tetragonal InGaTe$_2$ (space group I4/mcm) (+0.8% uniaxial strain along [001]) was studied in PBEsol, where its total energy per atom referenced to zero strain equals 0.325 meV atom⁻¹ and its axial stress under uniaxial loading (tensile positive) equals 0.486 GPa.

LaGaO3 (space group Imma) (-2.4% biaxial strain in the (010) plane) was studied in PBEsol, where its total energy per atom referenced to zero strain equals 14.51 meV atom⁻¹ and its average in-plane stress (σ$_{xx}$ + σ$_{yy}$)/2 (tensile > 0) equals -8.140 GPa.